Simulation summary

Compound, Symmetry, Functional, "Near-Fermi-level density of states (DOS, window half-width ≈ 0.2 eV) [states/eV per atom]", Fermi-surface average of v_F [10⁵ m/s]
Mo₂IrRh, "Pmm2, No. 25", HSE06, 0.569, 6.446